GGA-PBE run on monoclinic PtNiGeSi (P2_1/m, no. 11) finished: formation energy = -0.49 eV per atom
GGA-PBEsol run on tetragonal Pd2InSb (P4/mmm, no. 123), V_{Sb}[0] defect, calculated in a cell of 32 atoms finished: density of states within about 0.4 eV of the Fermi level = 0.398 states/eV per atom
GGA-PBE run on rhombohedral PbSnSeTe(11-20) slab (R3m, no. 160), 8.8-Å-thick slab finished: calculated band gap = 0.75 eV
HSE03 run on trigonal HgZnSeTe(11-20) slab (P3m1, no. 156), 6.5-Å-thick slab finished: ionization potential = 5.93 eV
DFT-LDA run on wurtzite indium antimonide(11-20) slab (P6_3mc, no. 186), 4.7-Å-thick slab finished: electron affinity = 3.67 eV [expt.: InSb (phase not stated): electron affinity = 4.59 eV (77 K)]
GGA-PBEsol run on Hf2CN (C2/m), (100) surface, 14.6 Å film (remark: doubtful: it includes the strain energy of another functional's geometry) finished: surface energy = 3.59 J/m²
DFT-LDA run on rhombohedral Al2AsSb(11-20) slab (R3m, no. 160), 10.5-Å-thick slab finished: electron affinity = 4.56 eV
GGA-PBE run on alpha-quartz GeO2 (P3221), (0001) surface, 7.7 Å film finished: mean distance to the nearest neighbour = 1.784 Å, distance between the film's outermost nuclei = 5.628 Å, shortest distance between two atoms = 1.757 Å
SCAN run on Cu3Se2 (Cm), Te substituting for Se, 1 in 12 (remark: doubtful: it includes the strain energy of another functional's geometry) finished: substitution energy = 0.29 eV
PET-OMat-S (machine-learned potential) run on cubic NiAsSe(001) slab (P2_13, no. 198), 8.8-Å-thick slab finished: surface energy = 0.45 J/m²
GGA-PBEsol run on hexagonal Sc6GaTe2 (P-62m, no. 189) finished: formation energy = -0.77 eV per atom
revTPSS run on tetragonal Ca2Ni6P5 (I4/mmm, no. 139) (remark: doubtful: it includes the strain energy of another functional's geometry) finished: formation energy = -0.76 eV per atom
DFT-LDA run on SnGeO2 (P4/nmm), N substituting for O (next to 4 Sn), 1 in 16 (remark: doubtful: it includes the strain energy of another functional's geometry) finished: substitution energy = 3.79 eV
PBE+D3(BJ) run on In5GaSe6, atomically thin sheet (remark: doubtful) finished: ionization potential = 5.98 eV
RPBE run on tetragonal Cd2SSe(110) slab (P4/mmm, no. 123), 10.9-Å-thick slab finished: ionization potential = 4.95 eV
DFT-LDA run on trigonal MoTaSTe3 (P3m1, no. 156) (remark: doubtful) finished: density of states within about 0.4 eV of the Fermi level = 0.499 states/eV per atom